Simulation summary

compound, space group, system, functional, result
ZrO2, Pca21, "+3% biaxial strain in the (010) plane, other dimensions held", DFT (PBEsol), hole effective mass (harmonic mean over directions) 2.162 m_e; E_strained − E_unstrained 25.66 meV per atom; average in-plane stress (tensile positive) 11.22 GPa
CaRhC, #131, -, DFT (PBEsol), volume per atom 16.2 Å3/atom
Mg4Pd3Cu, Cmmm, -, DFT (PBEsol), volume per atom 15.5 Å3/atom
KAlSe2, #140, -, DD-r2SCANH, theoretical minimum direct band gap 4.797 eV
InGa3P2Sb2, #35, -, SG4, ΔHf -0.11 eV atom⁻¹
CuCd2ScTe4, #40, -, PET-OMAD-S (machine-learned potential), ΔHf -0.46 eV atom⁻¹
Rh21B6Sn2, #225, -, MACE-MPA-0 (machine-learned potential), Voigt–Reuss–Hill shear modulus 72.15 GPa; Hill-averaged Young's modulus 197.2 GPa; C11 353.9 GPa; C12 193.0 GPa; C44 67.08 GPa; polycrystalline Poisson's ratio ν (Hill average) 0.367
Hf4Co3Au, #6, lattice fixed to that of Hf4Pt3Au, HISS, theoretical bandgap 0.00 eV